* AgAl3Ge2Mg3 (space group P-62m): r²SCAN 4d-projected local density of states at the Fermi level per eV per silver atom 0.090, 3p-projected local density of states at the Fermi level per eV per aluminum atom 0.27, 4s-projected local density of states at the Fermi level per eV per germanium atom 0.061, 4p-projected local density of states at the Fermi level per eV per germanium atom 0.23
* IrMgSi2 (space group Cmcm): r²SCAN abs. cross section per particle volume (small sphere in water, 400–700 nm) 11 μm²/μm³, abs. cross section per particle volume (small sphere in water, 700–1350 nm) 7.7 μm²/μm³
* MnFe15 (space group Pm-3m): r²SCAN slope of ln(magnetic moment) vs. ln(volume) 0.74, K 157 GPa
* FeCu2Zn (space group P4mm): r²SCAN unscreened plasma frequency 6.69 eV, rms electron group velocity at E_F 7.53 ×10⁵ m/s, ρ_0 × λ 9.38 ×10⁻¹⁶ Ω m², minimum plasma frequency 6.67 eV, maximum Drude plasma frequency 6.71 eV, resistivity scaling figure of merit ρλ for the best axis 8.88 ×10⁻¹⁶ Ω m²
* La5S4Se (space group Immm): r2SCAN+rVV10 worst-axis ρ_0λ 13.6 ×10⁻¹⁶ Ω m²
* BaP3Rh5 (space group Cmcm): r²SCAN lightness (L*) 78, CIELAB red-green coordinate a* 0.00, CIELAB b* (+ yellow, − blue) 2, chroma C* 2
* In3Sc2Zn3 (space group Pmmm): r²SCAN ΔE_f -0.36 eV per atom
* Pb2VO(SeO3)3 (space group P21/c): r2SCAN+U ΔE_f -1.40 eV per atom
* Au2Fe (space group C2/m): r2SCAN+SOC magnetocrystalline anisotropy energy per unit volume 1.47 MJ/m³, E_MAE 0.44 meV per magnetic atom
* O7P2Sb (space group P21): r²SCAN electron density-of-states effective mass 3.0 m₀, effective density of states at the conduction band edge at 300 K 1.3e+20 per cm³, energy separation to the next conduction band of the same spin 4.15 eV, valence-band hole effective mass 2.2 m₀, DOS effective mass m*_DOS (holes) 4.4 m₀, N_v at 300 K 2.3e+20 per cm³
* C16H16FNO3 (space group P21): r2SCAN+rVV10 volume 9.2 Å³ per atom
* CdMgPb2Rb4 (space group C2/m): r²SCAN principal component of the electric field gradient at the rubidium site -2.35 ×10²¹ V/m², η of the EFG at Rb 0.40, unsigned quadrupole coupling constant (QCC) of Rb 7.59 MHz, highest zero-field quadrupole resonance frequency of the Rb nuclei 3.90 MHz, principal component of the electric field gradient at the magnesium site -3.73 ×10²¹ V/m², η of the EFG at Mg 0.17
* PbRa4S5 (space group I4): r2SCAN+rVV10 ΔE_f -1.96 eV per atom
* PdGaTeO6 (space group C2/c): r²SCAN first-neighbor distance r(Te–O) 1.90 Å, first-neighbor distance r(Ga–O) 1.94 Å, first-neighbor distance r(Pd–O) 2.06 Å
* Ag2Sr (space group Imma): r²SCAN bare conduction-electron plasma energy E_p 4.56 eV, smallest eigenvalue of the unscreened plasma frequency tensor 4.10 eV, lowest plasmon excitation energy 7.46 eV, quasi-static Q_LSPR (−ε_1/ε_2) at 633 nm 0.66, absorptance averaged over the solar spectrum in the opaque limit 34 %, visible light transmittance of a 10 nm film 34 %
* AgAu5Zn (space group P4/mmm): r²SCAN electronic density of states at the Fermi level N(E_F) 0.29 per eV per atom
* RhIr2Zn5 (space group I4/mmm): r²SCAN bare conduction-electron plasma energy E_p 4.67 eV, smallest eigenvalue of the unscreened plasma frequency tensor 3.84 eV, lowest plasmon excitation energy 14.12 eV, quasi-static Q_LSPR (−ε_1/ε_2) at 633 nm 0.11, absorptance averaged over the solar spectrum in the opaque limit 38 %, visible light transmittance of a 10 nm film 22 %
* InMgZn (space group P63/mmc): r²SCAN ΔE_f -0.04 eV per atom
* CoIr2Ni8 (space group C2/m): r²SCAN volume 11.4 Å³ per atom
* Au5Si2Bi2 (space group P-1): r²SCAN elastic constant C45 0.5 GPa, elastic constant C46 -0.2 GPa, elastic constant C56 10.0 GPa
* CrKO4Sr (space group Pnma): r2SCAN+U mean Bader basin volume V_Bader of K 18.2 Å^3, mean Bader basin volume V_Bader of Sr 16.8 Å^3, mean Bader basin volume V_Bader of Cr 7.4 Å^3, mean Bader basin volume V_Bader of O 16.0 Å^3
* Ag3Ni4O12Sr (space group Im-3): HSE06 calculated E_gap 0.00 eV
* Br11CsNb4 (space group Pmma): r2SCAN+rVV10 cesium 5p occupation number per atom 6.0, DOS-weighted average of E − E_VBM over occupied Cs 5p states -8.88 eV, niobium 4d occupation number per atom 4.0, DOS-weighted average of E − E_VBM over occupied Nb 4d states -2.81 eV, bromine 4p occupation number per atom 5.3, DOS-weighted average of E − E_VBM over occupied Br 4p states -4.21 eV
* Ca11Fe2N10 (space group Cm): r²SCAN N_v at 300 K 7.6e+19 per cm³, energy separation to the next valence band of the same spin 0.37 eV, energy spacing ΔE between the α- and β-spin valence-band tops 0.08 eV
* Au3InPd4 (space group I4/mmm): r²SCAN mean Bader basin volume V_Bader of Pd 15.8 Å^3, mean Bader basin volume V_Bader of Au 17.9 Å^3, mean Bader basin volume V_Bader of In 14.5 Å^3
* Li2NpSe4Sn (space group P2/m): r²SCAN principal component of the electric field gradient at the tin site 1.77 ×10²¹ V/m², η of the EFG at Sn 0.44
* I6MgV2 (space group C2/m): r2SCAN+U+rVV10 effective mass of electrons 2.00 m₀
* GdO12P4Rb (space group P21/c): HSE06 calculated E_gap 7.50 eV
* GeMgO6Te (space group P-31c): r²SCAN elastic shear modulus 79.1 GPa, E-modulus 199 GPa, Poisson ratio 0.26, ρ_calc 5.47 g/cc, K 128 GPa, A^U 0.62
* FrAmPo2 (space group R-3m): r2SCAN+rVV10 unscreened plasma frequency 1.66 eV, rms electron group velocity at E_F 2.23 ×10⁵ m/s, ρ_0 × λ 46.6 ×10⁻¹⁶ Ω m², minimum plasma frequency 0.14 eV, maximum Drude plasma frequency 2.04 eV, resistivity scaling figure of merit ρλ for the best axis 31.3 ×10⁻¹⁶ Ω m²
* GaMgO4V (space group Imma): r2SCAN+U band gap pressure coefficient -5.0 meV/GPa, calculated dE_g/d ln V 0.96 eV, calculated volume deformation potential of the minimum direct band gap 0.34 eV, slope of ln(magnetic moment) vs. ln(volume) 0.24, K 194 GPa
* Y2Ni4Sn3 (space group Cmce): r²SCAN total DOS at the Fermi energy calculated with SOC 0.49 per eV per atom